r²SCAN run on Pt6TiSc (No. 123) finished: bulk modulus = 238 GPa
r²SCAN run on Mn3FeP4 (Pm) finished: bulk modulus = 128 GPa
r²SCAN run on V5Se4S4 (No. 12) finished: bulk modulus = 71 GPa
r²SCAN run on SnZn3Ag12 (No. 123) finished: bulk modulus = 100 GPa